The reaction C=C + NH3 → C(NH2)-CH of one molecule with one C=C bond in hydrogenated amorphous carbon (a-C:H) with 36% H (modelled as C96H54) (at one 1.34 Å bond picked as typical, with the attacked C bonded to 1 H and 2 C, and the double bond's other C to 3 C at angles of 117° and 126° to the bond, before the molecule comes) was studied in r²SCAN+rVV10 (remark: the glass is a bond-switching model), where its q_Bader(attacked C) equals 0.12 e and its Bader charge on the other C of the double bond equals -0.17 e.